Relaxed structures from a DFT study of the reaction Br* + H* → HBr(g) (recombinative desorption) at the two atoms of one dimer (C-Br and C-H) on otherwise H-covered diamond(001)-2×1

They can include metastable forms and reference structures, such as a clean host or a free molecule. Learned potentials proposed many of the starting structures, and made any amorphous part.

A slab (BrC112H31), relaxed in r2SCAN+rVV10 with the first 48 atoms held:
144
Lattice="10.0618 0 0 0 10.0618 0 0 0 22.5" pbc="T T F"
H 0 2.59 6
H 2.515 2.59 6
H 5.031 2.59 6
H 7.546 2.59 6
H 0 4.957 6
H 2.515 4.957 6
H 5.031 4.957 6
H 7.546 4.957 6
H 0 7.62 6
H 2.515 7.62 6
H 5.031 7.62 6
H 7.546 7.62 6
H 0 9.988 6
H 2.515 9.988 6
H 5.031 9.988 6
H 7.546 9.988 6
C 0 2.973 7.01
C 2.515 2.973 7.01
C 5.031 2.973 7.01
C 7.546 2.973 7.01
C 0 4.573 7.01
C 2.515 4.573 7.01
C 5.031 4.573 7.01
C 7.546 4.573 7.01
C 0 8.004 7.01
C 2.515 8.004 7.01
C 5.031 8.004 7.01
C 7.546 8.004 7.01
C 0 9.604 7.01
C 2.515 9.604 7.01
C 5.031 9.604 7.01
C 7.546 9.604 7.01
C 1.258 0 7.785
C 3.773 0 7.785
C 6.289 0 7.785
C 8.804 0 7.785
C 1.258 2.515 7.785
C 3.773 2.515 7.785
C 6.289 2.515 7.785
C 8.804 2.515 7.785
C 1.258 5.031 7.785
C 3.773 5.031 7.785
C 6.289 5.031 7.785
C 8.804 5.031 7.785
C 1.258 7.546 7.785
C 3.773 7.546 7.785
C 6.289 7.546 7.785
C 8.804 7.546 7.785
C 1.265 1.258 8.623
C 3.765 1.258 8.624
C 6.296 1.258 8.623
C 8.797 1.257 8.621
C 1.265 6.288 8.623
C 3.765 6.288 8.624
C 6.296 6.288 8.622
C 8.797 6.289 8.621
C 1.267 3.773 8.784
C 3.762 3.773 8.784
C 6.298 3.773 8.782
C 8.795 3.773 8.781
C 1.267 8.804 8.782
C 3.764 8.804 8.782
C 6.299 8.804 8.78
C 8.795 8.804 8.782
C 0 1.257 9.497
C 5.029 1.258 9.499
C 0 6.289 9.497
C 5.029 6.289 9.499
C 2.516 1.258 9.601
C 7.547 1.257 9.595
C -0.001 3.773 9.586
C 5.03 3.773 9.588
C 2.516 6.288 9.601
C 7.547 6.29 9.595
C 0 8.804 9.586
C 5.033 8.804 9.583
C 2.515 3.773 9.692
C 7.547 3.773 9.684
C 2.515 8.804 9.686
C 7.547 8.804 9.685
C 0 0.015 10.393
C 5.033 0.013 10.389
C 5.033 2.504 10.397
C 10.06 2.499 10.391
C 5.033 5.043 10.397
C 10.06 5.047 10.391
C 0.001 7.532 10.392
C 5.033 7.533 10.389
C 2.516 0.012 10.573
C 7.548 0.012 10.57
C 2.511 2.505 10.581
C 7.548 2.5 10.566
C 2.511 5.041 10.581
C 7.548 5.046 10.567
C 2.516 7.534 10.573
C 7.548 7.535 10.57
C 1.168 0.015 11.384
C 3.866 0.012 11.377
C 6.202 0.013 11.38
C 8.893 0.014 11.382
C 1.161 2.502 11.386
C 3.859 2.496 11.4
C 6.207 2.498 11.378
C 8.89 2.5 11.378
C 1.161 5.044 11.386
C 6.207 5.048 11.378
C 8.89 5.047 11.378
C 3.859 5.05 11.4
C 1.168 7.531 11.384
C 3.866 7.534 11.377
C 6.202 7.533 11.379
C 8.893 7.532 11.382
C 4.225 1.246 12.206
C 0.809 1.258 12.209
C 5.847 1.255 12.205
C 9.247 1.258 12.205
C 0.792 3.773 12.18
C 4.253 3.773 12.176
C 5.871 3.773 12.17
C 9.239 3.773 12.171
C 0.809 6.288 12.209
C 4.225 6.3 12.206
C 5.847 6.291 12.205
C 9.248 6.289 12.206
C 0.812 8.804 12.18
C 4.22 8.804 12.176
C 5.846 8.804 12.177
C 9.249 8.804 12.179
H 3.794 1.235 13.207
H 1.244 1.263 13.213
H 6.278 1.257 13.211
H 8.811 1.259 13.209
H 1.201 3.773 13.187
H 6.284 3.773 13.18
H 8.813 3.773 13.179
H 1.243 6.283 13.213
H 3.794 6.311 13.208
H 6.278 6.29 13.211
H 8.811 6.288 13.209
H 1.235 8.805 13.19
H 3.795 8.805 13.184
H 6.269 8.804 13.186
H 8.824 8.804 13.188
Br 3.649 3.774 14.087
